HSE03 gives the (101) Hf4ZnGa surface (#124) (d_slab = 8.1 Å) (remark: doubtful: it includes the strain energy of another functional's geometry) a surface energy γ of 1.84 J/m^2.